PBE0-D3(BJ)//ωB97X-D3(BJ) run on gas-phase dissociation Y(tBu)Cl2 → Y(tBu)Cl + Cl (remark: not checked against measurements) finished: bond dissociation energy D_0 = 5.31 eV
ωB97M-V//ωB97X-D3(BJ) run on gas-phase dissociation Ge(dmamp) → Ge + dmamp, dmamp: 1-dimethylamino-2-methyl-2-propoxo (remark: not checked against measurements; an atom's spin-orbit lowering may be too small) finished: bond dissociation energy D_0 = 4.23 eV
r2SCAN-D4//ωB97X-D3(BJ) run on gas-phase dissociation Si(tBu)F2 → Si(tBu)F + F (remark: not checked against measurements) finished: bond dissociation energy D_0 = 5.52 eV
B2GP-PLYP-D3(BJ)//ωB97X-D3(BJ) run on H atom loss from gaseous CH₂ClBr to form CHClBr (remark: not checked against measurements) finished: bond dissociation energy D_0 = 4.01 eV